Simulation summary

Mn<sub>5</sub>Fe in No. 189, +2.25% shear strain between [11-20] and [1-100] by PET-OMat-S (machine-learned potential) => strain energy 1.748 meV/atom, τ<sub>shear</sub> 2.238 GPa
Pb3Hg5S6Se2 in P3m1 by HSE06 => calculated minimum direct band gap 0.581 eV
CaVZnF6 in P312, on the lattice of SrVZnF6 by r2SCAN => maximum site-projected spin moment 2.463 μ_B
LaGa<sub>2</sub>AlSb<sub>4</sub> in No. 12 by MACE-MPA-0 (machine-learned potential) => E<sub>form</sub> -0.20 eV per atom